{"formula": "triclinic Ca₄In₂PdPt₃", "sg": "P1", "xc": "DFT (r2SCAN)", "volume per atom [A^3/atom]": 22.7}
{"formula": "cubic NbSi", "sg": "P2₁3", "case": "neutral V_Si center, 32-atom supercell", "xc": "hybrid DFT (HSE06)", "average DOS within approximately ±0.4 eV of the Fermi level [states/eV per atom]": 0.395}
{"formula": "monoclinic Cu₂SeSnTe₃Zn", "sg": "Cm", "case": "(010) face, slab thickness = 4.2 Å", "xc": "hybrid DFT (HSE06)", "computed minimum vertical band gap [eV]": 1.618}
{"formula": "cubic F₆FeLiTl₂", "sg": "Fm3̄m", "case": "neutral Fᵢ center, 30-atom supercell", "xc": "hybrid DFT (HSE06)", "computed widest gap in the density of states around EF [eV]": 1.244, "computed E_gap (HOMO-LUMO) [eV]": 1.244, "total magnetization of the cell [μB]": 16, "largest on-site spin moment [μB]": 4.245}
{"formula": "rhombohedral ordered Hf₀.₇₅Zr₀.₂₅S₂", "sg": "R3̄m", "xc": "PET-OMAD-S+D3(BJ) (machine-learned potential)", "E_form [eV/atom]": -1.70}
{"formula": "tetragonal Al₈Ge", "sg": "I4/mmm", "case": "neutral V_Al center (next to 10 Al and 2 Ge), 27-atom supercell", "xc": "DFT (r2SCAN)", "average DOS within approximately ±0.4 eV of the Fermi level [states/eV per atom]": 0.394}
{"formula": "monoclinic As₃BiSe₆", "sg": "P2₁/m", "case": "(100) face, slab thickness = 21.9 Å", "xc": "DFT (PBEsol)", "E_surf [J/m^2]": 0.28}
{"formula": "trigonal CHfN₂Ti₂", "sg": "P3̄m1", "case": "O_N center (site 3 of 3), 1-in-16 replacement", "xc": "hybrid DFT (HSE06)", "average DOS within approximately ±0.4 eV of the Fermi level [states/eV per atom]": 0.273}
{"formula": "MoPAs", "sg": "Cmc21", "case": "(010) surface, 22.9 Å film", "xc": "DFT (LDA)", "average DOS within approximately ±0.2 eV of the Fermi level [states/eV per atom]": 0.277}
{"formula": "orthorhombic AuLi₂Sn₂", "sg": "Fddd", "case": "Pt_Au center, 1-in-6 replacement", "xc": "r2SCAN+SOC", "remark": "doubtful: it includes the strain energy of another functional's geometry", "substitution energy E_sub [eV]": -0.39}
{"formula": "monoclinic ordered Hf₀.₂₅Zr₀.₇₅Si₂", "sg": "Cm", "xc": "DFT (r2SCAN)", "E_form [eV/atom]": -0.64}
{"formula": "orthorhombic Ni₈SbSn₂", "sg": "Immm", "xc": "PET-OMat-S (machine-learned potential)", "polycrystalline shear modulus in the Voigt-Reuss-Hill approximation [GPa]": 50.09, "isotropic Young's modulus in the Voigt–Reuss–Hill (VRH) scheme [GPa]": 135.2, "ν_VRH": 0.350, "polycrystalline longitudinal elastic wave velocity vl [km s⁻¹]": 4.881, "transverse acoustic velocity vT in polycrystalline form [km s⁻¹]": 2.346, "Debye characteristic temperature from elastic data [K]": 327.8}